A random mixed crystal of V<sub>0.75</sub>Nb<sub>0.25</sub> (space group Im-3m) was studied in DFT (r2SCAN), where its atomic volume equals 14 Å³ per atom.